First-principles data

MgPbSSe [R3m] by PBE0@PBE -> calculated direct gap E$_{g}$,dir 2.216 eV
α-SnO [P4/nmm], sheet, 1 layer by DFT (LDA) -> EA 2.73 eV; vs measured: SnO (P4/nmm): electron affinity 3.8 eV (printed film about 4 nm thick, UPS)
In$_{4}$PAs$_{2}$Sb [Amm2], V$_{\mathrm{In}}^{×}$ defect (next to 2 As and 2 P), 32-atom supercell, referenced to the pure elements by PET-MAD-S 1.6 (machine-learned potential) -> ΔE$_{f}$ 3.73 eV
beta-Ga2O3 [C2/m], (100) surface, 17.9 Å film by HSE06@PBE -> calculated energy band gap 3.94 eV; vs measured: bulk Ga2O3 (β, C2/m): optical gap 4.7 eV (single crystal, (100) face, UV transmission)